Simulation summary

Within SCAN, the C2 Si1 (112̄0) surface [P3m1] (thickness t = 5.9 Å) is found to have an electron affinity of 4.7 eV.
Within DFT (PBEsol), the cinnabar-type cadmium telluride (101̄0) surface (thickness t = 9.3 Å) is found to have an electron affinity of 4.4 eV. Measurements on CdTe (zinc blende, F-43m) find an electron affinity of 4.3 eV.